crystal; space group; system; method; result
Si2CN4; Aea2; -; DFT-PBE; longest center-to-vertex distance in the Si coordination polyhedron 1.742 angstrom
TiGeSi; F222, No. 22; -; DFT-PBEsol; longest center-to-vertex distance in the Si coordination polyhedron 2.811 angstrom
ordered NiGe0.5Si0.5; Pmc2_1, No. 26; ε_biax = -1% in the (100) plane; DFT-PBE; "longest center-to-vertex distance in the Si coordination polyhedron 2.788 angstrom; strain along the (100) plane normal 1.218 %"
ordered NiSi0.25Ge0.75; Pm, No. 6; ε_biax = -2.25% in the (010) plane; DFT-PBEsol; "longest center-to-vertex distance in the Si coordination polyhedron 2.411 angstrom; strain along the (010) plane normal 2.969 %"
Sn2GeSiO8; Pmmm; -; DFT-PBE; longest center-to-vertex distance in the Si coordination polyhedron 1.963 angstrom
ordered PdGe0.5Si0.5; Pmn2_1, No. 31; ε_biax = -2% in the (100) plane; DFT-PBEsol; "longest center-to-vertex distance in the Si coordination polyhedron 2.866 angstrom; strain along the (100) plane normal 3.098 %"
TiNbSi4; Pmma; -1.5% biaxial strain in the (001) plane; DFT (r2SCAN); "longest center-to-vertex distance in the Si coordination polyhedron 3.140 angstrom; strain along the (001) plane normal 1.059 %"
ordered Si0.5Ge0.5; Cm, No. 8; +1.5% axial strain in the [100] direction; DFT (LDA); "longest center-to-vertex distance in the Si coordination polyhedron 2.416 angstrom; average lateral strain -0.334 %"